First-principles data

crystal; space group; case; functional; work function φ [eV]
Ti3Sn2B4; P-3m1; (0001) surface; DFT (PBEsol); 4.78
intermetallic V3Ni (111) surface; Pm-3n; -; r2SCAN meta-GGA; 3.95
intermetallic MgCuGa2 (130) surface; Cmcm; -; r2SCAN meta-GGA; 4.10
intermetallic Pt2Ga3 (02-21) surface; P-3m1; -; r2SCAN meta-GGA; 4.39
intermetallic NbNi2Cu2 (151) surface; Cmcm; spin-paired calculation; r2SCAN meta-GGA; 4.74
intermetallic Zr3Ni (023) surface; Cmcm; spin-paired calculation; r2SCAN meta-GGA; 3.99
Hf5Ge3B (21-30) surface; P6_3/mcm; -; DFT (PBEsol); 4.40
intermetallic TiVAl2 (213) surface; I4/mmm; -; r2SCAN meta-GGA; 4.05
intermetallic Pt5Al3 (110) surface; Cmmm; -; r2SCAN meta-GGA; 4.77
intermetallic FeIr8 (411) surface; I4/mmm; -; r2SCAN meta-GGA; 5.26
Re3B4; Cmcm; (110) surface; r2SCAN meta-GGA; 4.81
intermetallic Ba2Sr3NiCu4 (010) surface; Cmcm; -; r2SCAN meta-GGA; 2.22
NiPd4Al; Cmmm; (010) surface; r2SCAN meta-GGA; 4.75
intermetallic ScTiW2 (311) surface; Fm-3m; -; r2SCAN meta-GGA; 3.36
intermetallic SrRhSn4 (130) surface; Cmcm; -; r2SCAN meta-GGA; 4.16
intermetallic ZrIr2Zn (110) surface; Cmcm; -; r2SCAN meta-GGA; 4.78